DFT results

crystal; symmetry; case; functional; remark; result
ZnGe2HfO5; P3m1; -; HSE06@PBE; doubtful: the step to a band edge, which was taken from another method's bands, may not hold here; calculated direct band gap 1.969 eV
zirconium tantalum cobalt silicide ZrTaCoSi2; I-4m2, tetragonal; -; WC; doubtful: it includes the strain energy of another functional's geometry; enthalpy of formation -0.48 eV atom⁻¹
ordered Ba0.5Ca0.5Si2; P2/m, monoclinic; +2% [010] uniaxial strain; optB88-vdW; -; DOS within ~0.2 eV of E_F 0.194 states/eV per atom
TiW; Cmmm; +0.8% biaxial strain in the (010) plane; DFT (PBE); -; lowest optical-branch frequency at the BZ center (negative for an imaginary mode) 142.9 1/cm